## orthorhombic AuBr3K4 (Cmmm)
r²SCAN+rVV10 results
calculated smallest valence-to-conduction band separation at the same k-point: 3.52 eV
calculated fundamental gap including spin–orbit effects: 3.42 eV

## monoclinic FFrO3S (P21/c)
r2SCAN meta-GGA results
calculated smallest valence-to-conduction band separation at the same k-point: 5.93 eV
calculated fundamental gap including spin–orbit effects: 5.93 eV
calculated smallest same-k valence-to-conduction gap with SOC: 5.93 eV

## Zn2FeNpO6 (P-1)
HSE06 hybrid DFT results
calculated smallest valence-to-conduction band separation at the same k-point: 3.23 eV

## cubic F6InU (Fm-3m)
r²SCAN+U results
calculated smallest valence-to-conduction band separation at the same k-point: 2.48 eV
calculated fundamental gap including spin–orbit effects: 2.24 eV

## monoclinic GaLaO5Zr (C2/c)
r2SCAN meta-GGA results
calculated smallest valence-to-conduction band separation at the same k-point: 4.85 eV

## triclinic Fe2O24P6TeV3 (P1)
r²SCAN+U results
calculated smallest valence-to-conduction band separation at the same k-point: 0.59 eV
calculated fundamental gap including spin–orbit effects: 0.58 eV

## orthorhombic CuSScSe2Sr (Cmcm)
HSE06 hybrid DFT results
calculated smallest valence-to-conduction band separation at the same k-point: 1.99 eV
calculated fundamental gap including spin–orbit effects: 1.59 eV

## monoclinic C17H13NO2 (P21)
HSE06 hybrid DFT results
calculated smallest valence-to-conduction band separation at the same k-point: 2.79 eV
calculated fundamental gap including spin–orbit effects: 2.76 eV